Computed values

r²SCAN predicts that rutile GeO2 (P42/mnm) has a net magnetization of 0.00 Bohr magnetons per atom.
GGA-PBEsol predicts that BeGa2O4 (I-42d, #122) has a formation enthalpy of -2.14 eV/atom.
r2SCAN+rVV10 predicts that a (21-31)-oriented CsHg3Cd3GeAs3Se12 surface (R3, #146) has a surface formation energy of 0.51 J/m^2.
r2SCAN+rVV10 predicts that ScIr2Ga (Fm-3m, #225) has a bulk modulus of 220 GPa.